Calculated properties

Task: estimate the r2SCAN+rVV10 result for tetragonal Sr9HO8 [I4/mmm].
Answer: bulk elastic modulus 88 GPa

Q: What does r2SCAN give for B2 LiAg?
A: The bulk elastic modulus is 47 GPa.

Q: What does r2SCAN give for TlAlO3 [Pnma]?
A: The bulk elastic modulus is 201 GPa.

Task: estimate the r2SCAN result for monoclinic NaLiGeP2 [P2/m].
Answer: bulk elastic modulus 39 GPa

Task: estimate the r2SCAN result for Rb2Na2Se [R-3m].
Answer: bulk elastic modulus 7 GPa

Q: What does r2SCAN give for Zn2Ga3RhO8 [R-3m]?
A: The bulk elastic modulus is 198 GPa.

Q: What does r2SCAN+U give for orthorhombic CuScO3 [Pnma]?
A: The bulk elastic modulus is 196 GPa.

Q: What does r2SCAN give for Hf2GeN4 [Fd-3m]?
A: The bulk elastic modulus is 225 GPa.

Task: estimate the r2SCAN result for orthorhombic CaHf2N3 [Pnma].
Answer: bulk elastic modulus 209 GPa

Q: What does r2SCAN+rVV10 give for rhombohedral PbPoS3 [R3c]?
A: The bulk elastic modulus is 37 GPa.

Q: What does r2SCAN+rVV10 give for rhombohedral Si2S3 [R-3]?
A: The bulk elastic modulus is 25 GPa.

Q: What does r2SCAN+rVV10 give for LiMgPtAuSb2 [Pmm2]?
A: The bulk elastic modulus is 86 GPa.